Computed values

Compound & Space group & System & Functional & Remark & Result \\
\hline
CsMoTeO6 & P312 & (11-20) surface, 10.7 Å film & GGA-PBEsol & - & calculated smallest direct gap 2.514 eV \\
Be1 Hf1 Si1 & P6$_3$/mmc & (11$\bar{2}$0) facet, 5.5 Å film & LDA & doubtful: it includes the strain energy of another functional's geometry & surface energy 2.62 J/m² \\
Cd3 Mg1 Se2 Te2 & Cmm2 & - & HLE17 & - & hole mass (harmonic mean over directions) 0.408 m_e \\
HfS2 & R-3m & sheet, 3 layers & MGGAC & - & calculated smallest direct gap 2.615 eV \\
Cr1 Hf5 N6 & P2/m & - & GGA-PBEsol & - & density of states within about 0.4 eV of the Fermi level 0.347 states/eV per atom; spin polarisation near the Fermi level -4.92 %; largest spin moment on one atom 1.767 μB \\
In4 N1 P3 & Amm2 & Ru incorporated on the In sublattice (next to 4 P), 1 in 16 & r²SCAN+D3(BJ) & doubtful: it includes the strain energy of another functional's geometry & substitution energy 0.43 eV \\
Ag4TaNb3O12 & Im-3m & - & evGW0@r²SCAN & - & calculated band gap 2.75 eV \\
Mn2FeAs & F-43m & (110) surface, 8.0 Å film & GGA-PBEsol & doubtful & surface energy 1.89 J/m² \\
AgCo2GaF8 & Cmmm & - & r²SCAN & not the ground state & lattice constant a 6.651 Å; lattice constant b 6.847 Å; lattice constant c 6.588 Å \\
Al1 Cl6 Fr2 K1 & Fm$\bar{3}$m & Na incorporated on the K sublattice, 1 in 4 & HSE & doubtful: it includes the strain energy of another functional's geometry & substitution energy 0.47 eV \\
La12 Sc1 Y3 & P4/mmm & neutral missing La atom (site 3 of 5), 32-atom cell, from the pure elements & vdW-DF-cx & doubtful: it includes the strain energy of another functional's geometry & formation energy 2.31 eV \\
BiSbTe3 & - & neutral Te-on-Bi antisite in a sheet, 20-atom cell & SCAN & doubtful & work function 4.83 eV \\
orthorhombic PbZrO$_3$ & - & Hf incorporated on the Zr sublattice, 1 in 8 & HSE & - & calculated widest gap near the Fermi level 3.922 eV; calculated gap between filled and empty levels 3.922 eV \\
Hf5 S1 Se8 Te1 & Cm & 2D sheet, 1 layer & PET-MAD-S 1.6+D3(BJ) (machine-learned potential) & - & formation energy -1.44 eV per atom \\
dolerophanite (Cu$_2$SO$_5$) & - & P incorporated on the O sublattice (site 3 of 4), 1 in 20 & r²SCAN & - & lattice constant a 9.833 Å; lattice constant b 6.204 Å; lattice constant c 7.688 Å; mean distance from the doped site to its nearest neighbour 1.611 Å; change in volume per atom 6.589 % \\
SrYAgSSe2 & Cmcm & - & r²SCAN & - & lattice constant a 4.160 Å; lattice constant b 13.65 Å; lattice constant c 10.41 Å; density 5.330 g/cm³; mean distance to the nearest neighbour 2.691 Å; mean distance from Y to its 6 nearest neighbours 2.882 Å \\